Ti substituting for Sc at the Σ5 (310)[001] symmetric tilt grain boundary in L1_2-Al<sub>3</sub>Sc, Sc-site substitution, d = 3.7 Å from the GB plane, GB area per solute 1.06 nm² by r2SCAN meta-GGA (remark: not checked against measurements) => segregation energy from a substitutional site in bulk Al3Sc (negative if bound) -0.25 eV